Simulation summary

compound, system, functional, remark, work function [eV]
carbon (C), "2D slab, -3% biaxial strain in its plane", rSCAN, doubtful, 4.04
LiGaTe2, sheet, PBE+SOC, doubtful, 5.20
MnPTe3, 2D slab, rSCAN, doubtful, 4.35
GeSb2Se4, "sheet, +1.5% biaxial strain in its plane", PBE+SOC, doubtful, 4.91
AsBrW, "2D slab, +0.5% biaxial strain in its plane", rev-vdW-DF2, -, 4.50
HfSe2SnTe2, 2D slab, GGA-PBE, doubtful, 5.42
BrCY, 2D slab, GGA-PBEsol, -, 4.63
ReSSe3W, "2D slab, -1.5% biaxial strain in its plane", GGA-PBEsol, doubtful, 4.08
HfSe6Ti2, "2D slab, +2.4% uniaxial strain in its plane, at right angles to a shortest lattice vector, other dimensions held", GGA-PBEsol, -, 5.29
CdSeSiTe2, 2D slab, GGA-PBE, doubtful, 4.67
C2CuN2Se2, "2D slab, on the lattice of CuC2N2S2", AM05, -, 5.39
MoS4Ta, 2D slab, RPBE, -, 5.90
titanium oxybromide (TiOBr), 2D slab, r²SCAN+rVV10, -, 4.85
ReSe4Zr, "2D slab, on the lattice of MoReSe4", vdW-DF2, -, 5.76
MoZrTaSe6, sheet, HSE06 hybrid DFT, doubtful: this k-mesh is coarse for a metal, 5.31
cupric oxide (CuO), "2D slab, +2.4% uniaxial strain in its plane, at right angles to a shortest lattice vector, other dimensions held", revPBE, -, 4.81